{"compound": "O vacancy with added H near the Al2O3/In-terminated InP(001) interface", "system": "0.1 Å into the amorphous Al2O3 from interface 1, the upper cation-terminated (001) face of InP against Al2O3", "method": "r2SCAN", "remark": "one site in one model; includes a wider rearrangement of the stack; a lower structure may be missing; the passivant doesn't stay bonded at the defect; a nearby site is lower; a lower state of another sort isn't counted; not checked against measurements", "H binding energy (positive if bound) relative to interstitial H 4.4 Å into amorphous Al2O3, Fermi level at the VBM of InP [eV]": 0.55}